Simulation summary

Calculations on an In atom (bonded to 6 O; to 5 O without the defect; 3.02 Å from the defect) at interstitial H (charge -1; as a hydroxyl; nearest metals In at 2.6 Å, In at 3.0 Å, In at 3.0 Å, In at 3.3 Å and In at 3.3 Å) in indium zinc oxide (amorphous, 5 In per 1 Zn) with r2SCAN meta-GGA (remark: such values missed their lab check, which had only other elements; a learned potential made the glass; the structure isn't a minimum in HSE06; it may ionize in a larger cell; metals trap two of the electrons, and in HSE06 such forms are almost never as stable as charge +1; includes a lasting rearrangement of the glass) yield a QCC C_Q for In-115 of -245 MHz and an EFG asymmetry parameter η of 0.47. With HSE06 on r²SCAN geometries, we obtain for an In atom (bonded to 6 O at 2.09 to 2.28 Å) in indium gallium oxide (amorphous, 2 In per 1 Ga) (melt-quench model no. 6, without defects) (remark: such values missed their lab check, which had only other elements; a learned potential made the glass) a QCC C_Q for In-115 of -99 MHz. Calculations on an In atom (bonded to 4 O and 2 H; to 5 O without the defect; 1.85 Å from the defect) at an O vacancy holding two H (charge 0; as two H on metals; the missing O was bonded to 3 In and 1 Zn; nearest metals In at 2.0 Å, In at 2.1 Å, In at 2.4 Å, Zn at 2.7 Å and In at 3.3 Å) in indium zinc oxide (amorphous, 2 In per 1 Zn) with LAK on r²SCAN geometries (remark: such values missed their lab check, which had only other elements; a learned potential made the glass) yield a QCC C_Q for In-115 of 109 MHz. Calculations on an In atom (bonded to 6 O; 3.90 Å from the defect) at interstitial H (charge -1; as H on metal; nearest metals In at 1.8 Å, Ga at 1.9 Å, In at 2.5 Å, Zn at 2.6 Å and In at 3.2 Å) in amorphous In-Ga-Zn oxide (In:Ga:Zn = 2:3:1) with HSE06 on r²SCAN geometries (remark: such values missed their lab check, which had only other elements; a learned potential made the glass; usually not the lowest form at this charge) yield a QCC C_Q for In-115 of 205 MHz.